DFT results

1. interstitial fluorine impurity at the Σ5 (210)[001] symmetric tilt grain boundary of CsCl-type NiAl, A = 0.73 nm² per solute: DFT (PBEsol) (remark: not checked against measurements) segregation energy from an interstitial site in bulk NiAl (negative if bound) (most stable site) -2.04 eV